Calculated properties

CrPS [P213] by r2SCAN => mean atoms-in-molecules (AIM) basin volume for Cr 10.4 Å^3, mean atoms-in-molecules (AIM) basin volume for P 18.8 Å^3, mean atoms-in-molecules (AIM) basin volume for S 20.0 Å^3
tetragonal Sc2Mg2IrIn6 [P4/mmm, No. 123] by r2SCAN => mean atoms-in-molecules (AIM) basin volume for Sc 13.5 Å^3, mean atoms-in-molecules (AIM) basin volume for Mg 7.7 Å^3, mean atoms-in-molecules (AIM) basin volume for Ir 24.2 Å^3, mean atoms-in-molecules (AIM) basin volume for In 28.7 Å^3
cubic Ta2Rh6B [Fm-3m, No. 225] by r2SCAN => mean atoms-in-molecules (AIM) basin volume for Ta 12.9 Å^3, mean atoms-in-molecules (AIM) basin volume for Rh 15.4 Å^3, mean atoms-in-molecules (AIM) basin volume for B 5.2 Å^3
orthorhombic Sc6Ni5Cu [Cmmm, No. 65] by r2SCAN => mean atoms-in-molecules (AIM) basin volume for Sc 10.9 Å^3, mean atoms-in-molecules (AIM) basin volume for Ni 20.7 Å^3, mean atoms-in-molecules (AIM) basin volume for Cu 20.3 Å^3
monoclinic TlNi3O6 [C2/m, No. 12] by r2SCAN+U => mean atoms-in-molecules (AIM) basin volume for Tl 18.5 Å^3, mean atoms-in-molecules (AIM) basin volume for Ni 7.5 Å^3, mean atoms-in-molecules (AIM) basin volume for O 12.7 Å^3
tetragonal Mg2Zr [I4/mmm, No. 139] by r2SCAN => mean atoms-in-molecules (AIM) basin volume for Mg 12.7 Å^3, mean atoms-in-molecules (AIM) basin volume for Zr 41.5 Å^3
tetragonal manganese(II) borohydride [I41/acd, No. 142] by r2SCAN => mean atoms-in-molecules (AIM) basin volume for Mn 11.8 Å^3, mean atoms-in-molecules (AIM) basin volume for B 3.6 Å^3, mean atoms-in-molecules (AIM) basin volume for H 8.6 Å^3
rhombohedral BaCaMg17 [R3m, No. 160] by r2SCAN => mean atoms-in-molecules (AIM) basin volume for Ba 31.6 Å^3, mean atoms-in-molecules (AIM) basin volume for Ca 18.8 Å^3, mean atoms-in-molecules (AIM) basin volume for Mg 23.9 Å^3
Nb3W2Mo2 [R-3m] by r2SCAN => mean atoms-in-molecules (AIM) basin volume for Nb 14.8 Å^3, mean atoms-in-molecules (AIM) basin volume for W 18.9 Å^3, mean atoms-in-molecules (AIM) basin volume for Mo 16.9 Å^3
aubertite (CuAl(SO4)2Cl·14H2O) by r2SCAN+U+rVV10 => mean atoms-in-molecules (AIM) basin volume for Cu 9.2 Å^3, mean atoms-in-molecules (AIM) basin volume for Al 3.1 Å^3, mean atoms-in-molecules (AIM) basin volume for H 1.6 Å^3, mean atoms-in-molecules (AIM) basin volume for S 3.6 Å^3, mean atoms-in-molecules (AIM) basin volume for Cl 32.2 Å^3, mean atoms-in-molecules (AIM) basin volume for O 17.4 Å^3
orthorhombic Cu2Au2Si [Fmm2, No. 42] by r2SCAN => mean atoms-in-molecules (AIM) basin volume for Cu 12.4 Å^3, mean atoms-in-molecules (AIM) basin volume for Au 20.4 Å^3, mean atoms-in-molecules (AIM) basin volume for Si 11.4 Å^3
usovite-type Ba2CaCoFe2F14 by r2SCAN+U => mean atoms-in-molecules (AIM) basin volume for Ba 23.5 Å^3, mean atoms-in-molecules (AIM) basin volume for Ca 11.3 Å^3, mean atoms-in-molecules (AIM) basin volume for Co 9.3 Å^3, mean atoms-in-molecules (AIM) basin volume for Fe 7.2 Å^3, mean atoms-in-molecules (AIM) basin volume for F 13.6 Å^3